Simulation summary

Within r²SCAN, Sn2SrSe3 (space group Immm, no. 71) is found to have a V/N of 28.7 Å^3/atom.
Within HISS, ordered SnSe0.75Te0.25 (space group R-3m, no. 166) (+0.75% (0001) biaxial strain) is found to have a V/N of 28.4 Å^3/atom.